Calculated properties

| formula | functional | remark | activation energy (Ea) relative to the adsorbed reactant state [eV] |
|---|---|---|---|
| the reaction IrCp(CO)* → Ir(Cp)* + CO* on Ir(100) | RPBE//rev-vdW-DF2 | an adsorbate's ring lies on the surface, and has nearly left its metal; an earlier saddle may be higher | 0.70 |